Computed values

OsAl [Pm-3m], carbon trapped by the osmium vacancy, C coordinated by 2 Al and 3 Os / RPBE on rescaled r2SCAN geometries (remark: not checked against measurements) / binding energy of interstitial carbon to the vacancy excluding ZPE (positive for attraction): 0.25 eV / zero-point-corrected vacancy binding energy E_bind of interstitial C (ZPE from r2SCAN, positive when binding is favorable): 0.25 eV
CuAl2 [I4/mcm], C trapped at a vacancy of Cu, C next to 5 Al / r2SCAN meta-GGA (remark: not checked against measurements) / binding energy of interstitial carbon to the vacancy excluding ZPE (positive for attraction): 0.41 eV / binding energy E_b between the vacancy and the C interstitial (zero-point vibrations included, positive if binding is favourable): 0.41 eV